Formula	Case	Functional	Remark	Chain tilt angle from the surface normal [degrees]
bare (0001)-oriented cobalt surface	ordered monolayer of the amine C10H6F17N (R-NH2 → RNH2*, R = 1H,1H,2H,2H-perfluorodecyl), coverage 3.17 molecules nm⁻², 1 per surface cell	rev-vdW-DF2	this kind of calculation missed its lab check; such tilts were far too large	44